Task: estimate the r²SCAN result for a (100)-oriented BiSc2La2Sb surface [I4mm] (6.8 Å thin film).
Answer: vacuum work function 3.18 eV

Task: estimate the r²SCAN result for Sn4In2CuAu [P3m1].
Answer: density of states within about 0.4 eV of the Fermi energy 0.450 states/eV per atom

Task: estimate the DD-RSH-CAM result for a neutral missing S atom (v_S) in Cs3PS3 [R3m] (calculated in a cell of 28 atoms).
Answer: computed largest Eg near the Fermi energy 2.773 eV and computed gap between the highest occupied and lowest unoccupied levels 2.773 eV

Task: estimate the HSE06+D3 result for As3PSe6 [Cm].
Answer: average distance from P to its 3 nearest neighbors 2.430 Å and average distance from As to its 3 nearest neighbors 2.473 Å